Computed values

ordered Hf0.25Zr0.75O2 (Pm, monoclinic), +2.4% (001) biaxial strain by MACE-MPA-0+D3(BJ) (machine-learned potential) -> energy relative to the unstrained structure 10.78 meV atom⁻¹, average in-plane stress (tensile positive) 5.769 GPa
cobalt nickel silicide Co3NiSi8 (Cmmm, orthorhombic), +1.5% [100] uniaxial strain by GFN1-xTB (tight binding) -> energy relative to the unstrained structure 1.149 meV atom⁻¹, tension-positive uniaxial stress 1.701 GPa
Co3NiSi4 (R3), +0.75% biaxial strain in the (0001) plane by CHGNet 0.3.0 (machine-learned potential) -> energy relative to the unstrained structure 0.918 meV atom⁻¹, average in-plane stress (tensile positive) 1.653 GPa
niobium molybdenum rhenium sulfide NbMo2ReS8, nanosheet, biaxially strained in plane by +3% by PET-OMAD-S (machine-learned potential) -> energy relative to the unstrained structure 23.02 meV atom⁻¹, average in-plane stress (tensile positive) 4.054 N/m
ordered Sn0.25Si0.25Ge0.5 (P3m1, trigonal), +3.6% [1-100] uniaxial strain, lateral dimensions fixed by GFN1-xTB (tight binding) -> energy relative to the unstrained structure 8.947 meV atom⁻¹, tension-positive uniaxial stress 3.104 GPa
WMo2 (P-3m1), +1.2% biaxial strain in the (0001) plane by PET-OMat-S (machine-learned potential) -> energy relative to the unstrained structure 6.031 meV atom⁻¹, average in-plane stress (tensile positive) 5.007 GPa
TaNbO5 (P2/m), +1.5% biaxial strain in the (001) plane by PET-MAD-S 1.6 (machine-learned potential) -> energy relative to the unstrained structure 7.126 meV atom⁻¹, average in-plane stress (tensile positive) 5.585 GPa
gallium aluminum phosphide Ga2AlP3 (Cmc21, orthorhombic), (100) biaxial strain, ε∥ = +2.4%, ε⊥ = 0 by PET-OMat-S (machine-learned potential) -> energy relative to the unstrained structure 13.72 meV atom⁻¹, average in-plane stress (tensile positive) 4.160 GPa
Na5Sb5P6H2 (Cm, monoclinic), [100]–[010] shear strain: +4.5% by PET-OMat-S (machine-learned potential) -> energy relative to the unstrained structure 1.698 meV atom⁻¹, τ 0.507 GPa
ZrGeO4 (I-4m2, tetragonal), +3% (110) biaxial strain by rigid-ion Morse (force field) (remark: doubtful: it relaxed to a cell whose proportions differ from the given one's by over 8%) -> energy relative to the unstrained structure 19.01 meV atom⁻¹, average in-plane stress (tensile positive) 8.110 GPa
zinc-blende GaAs (F-43m), -1.5% biaxial strain in the (001) plane by RPBE -> energy relative to the unstrained structure 3.609 meV atom⁻¹, average in-plane stress (tensile positive) -1.584 GPa
ordered Hf0.4Zr0.2Ti0.4N (Cm, monoclinic), +2.4% (010) biaxial strain by DFT (PBE) (remark: doubtful) -> energy relative to the unstrained structure 20.43 meV atom⁻¹